compound, symmetry, method, result
C18H10F2N2O4, P-1, r2SCAN+rVV10, N 2p orbital occupancy per atom 3.5; centre of gravity of the occupied N 2p states with respect to the top of the valence band -4.86 eV; F 2p orbital occupancy per atom 5.2; centre of gravity of the occupied F 2p states with respect to the top of the valence band -6.33 eV
BaSrSn2Sb, Imm2, r2SCAN+rVV10, Sb 5s orbital occupancy per atom 1.8; occupied Sb 5s band center relative to the Fermi level -8.89 eV; Sb 5p orbital occupancy per atom 4.3; occupied Sb 5p band center relative to the Fermi level -1.89 eV
Ag4ZnGa2, Immm, r2SCAN meta-GGA, Ag 4d orbital occupancy per atom 9.8; occupied Ag 4d band center relative to the Fermi level -5.18 eV; Zn 3d orbital occupancy per atom 10; occupied Zn 3d band center relative to the Fermi level -7.69 eV; Ga 4s orbital occupancy per atom 1.3; occupied Ga 4s band center relative to the Fermi level -5.86 eV
V3W2Mo, Cmmm, r2SCAN meta-GGA, V 3d orbital occupancy per atom 3.9; occupied V 3d band center relative to the Fermi level -1.48 eV; W 5d orbital occupancy per atom 5.0; occupied W 5d band center relative to the Fermi level -2.44 eV; Mo 4d orbital occupancy per atom 5.3; occupied Mo 4d band center relative to the Fermi level -2.38 eV
LaYTe6, Amm2, r2SCAN+rVV10, Te 5p orbital occupancy per atom 4.2; occupied Te 5p band center relative to the Fermi level -2.63 eV
PdAuBr4, P-1, r2SCAN+rVV10, Pd 4d orbital occupancy per atom 8.9; centre of gravity of the occupied Pd 4d states with respect to the top of the valence band -2.64 eV; Au 5d orbital occupancy per atom 9.5; centre of gravity of the occupied Au 5d states with respect to the top of the valence band -3.83 eV; Br 4p orbital occupancy per atom 5.3; centre of gravity of the occupied Br 4p states with respect to the top of the valence band -3.29 eV
CaIrAlSi2, I-4m2, r2SCAN meta-GGA, Ir 5d orbital occupancy per atom 8.3; occupied Ir 5d band center relative to the Fermi level -3.17 eV; Al 3p orbital occupancy per atom 2.3; occupied Al 3p band center relative to the Fermi level -4.78 eV; Si 3p orbital occupancy per atom 3.2; occupied Si 3p band center relative to the Fermi level -3.80 eV
Y2NiPt2, Immm, r2SCAN meta-GGA, Y 4d orbital occupancy per atom 2.0; occupied Y 4d band center relative to the Fermi level -2.89 eV; Ni 3d orbital occupancy per atom 8.9; occupied Ni 3d band center relative to the Fermi level -1.44 eV; Pt 5d orbital occupancy per atom 9.0; occupied Pt 5d band center relative to the Fermi level -3.88 eV
Pd14PtZn, P4/mmm, r2SCAN meta-GGA, Pd 4d orbital occupancy per atom 9.3; occupied Pd 4d band center relative to the Fermi level -2.59 eV; Pt 5d orbital occupancy per atom 8.9; occupied Pt 5d band center relative to the Fermi level -3.07 eV; Zn 3d orbital occupancy per atom 10; occupied Zn 3d band center relative to the Fermi level -6.94 eV
LaCuZnIn, F-43m, r2SCAN meta-GGA, La 5d orbital occupancy per atom 2.9; occupied La 5d band center relative to the Fermi level -2.58 eV; La 4f orbital occupancy per atom 0.2; occupied La 4f band center relative to the Fermi level -1.67 eV; Cu 3d orbital occupancy per atom 9.7; occupied Cu 3d band center relative to the Fermi level -3.05 eV
Ag2SnF8, C2/m, r2SCAN meta-GGA, Ag 4d orbital occupancy per atom 9.3; centre of gravity of the occupied Ag 4d states with respect to the top of the valence band -2.22 eV; Sn 5s orbital occupancy per atom 0.5; centre of gravity of the occupied Sn 5s states with respect to the top of the valence band -7.31 eV; Sn 5p orbital occupancy per atom 0.6; centre of gravity of the occupied Sn 5p states with respect to the top of the valence band -4.77 eV
Sr2TiPt4Ge3, P-4m2, r2SCAN meta-GGA, Ti 3d orbital occupancy per atom 2.8; occupied Ti 3d band center relative to the Fermi level -2.01 eV; Pt 5d orbital occupancy per atom 9.1; occupied Pt 5d band center relative to the Fermi level -3.79 eV; Ge 4s orbital occupancy per atom 1.5; occupied Ge 4s band center relative to the Fermi level -9.14 eV
Ba2SrTeO6, C2/m, r2SCAN meta-GGA, O 2p orbital occupancy per atom 5.2; centre of gravity of the occupied O 2p states with respect to the top of the valence band -1.63 eV
Ti3Ga2O, P4_132, r2SCAN meta-GGA, O 2p orbital occupancy per atom 4.9; occupied O 2p band center relative to the Fermi level -7.09 eV
Y10FeCd3, P6_3/mmc, r2SCAN meta-GGA, Y 4d orbital occupancy per atom 2.2; occupied Y 4d band center relative to the Fermi level -1.06 eV; Fe 3d orbital occupancy per atom 6.9; occupied Fe 3d band center relative to the Fermi level -1.78 eV; Cd 4d orbital occupancy per atom 9.9; occupied Cd 4d band center relative to the Fermi level -8.74 eV
Cs2MgCd2Te4, C2/m, r2SCAN+rVV10, Te 5p orbital occupancy per atom 5.2; centre of gravity of the occupied Te 5p states with respect to the top of the valence band -1.64 eV